{"formula": "CdK2GeO4", "sg": "#82", "xc": "r²SCANh", "net magnetic moment [μB/atom]": 0.00}